First-principles data

r2SCAN run on Ge4SO7 [R3, no. 146] finished: mh* (harmonic average over directions) = 2.449 mₑ, median energy of optical transitions = 6.639 eV